Crystal	Symmetry	Theory	G_VRH [GPa]	Young's modulus (Voigt–Reuss–Hill average) [GPa]	Single-crystal elastic constant C11 [GPa]	Single-crystal elastic constant C12 [GPa]	Single-crystal elastic constant C13 [GPa]	Single-crystal elastic constant C33 [GPa]
ReCoSi	P-62m	MACE-MPA-0 (machine-learned potential)	111.7	291.9	398.1	171.1	201.6	319.4